Q: What does DFT-LDA give for a neutral missing tellurium atom (site 2 of 4) in Ge3STe2 in P1 (relative to the pure elements, supercell of 48 atoms) (remark: doubtful: it includes the strain energy of another functional's geometry)?
A: The formation energy is 1.54 eV.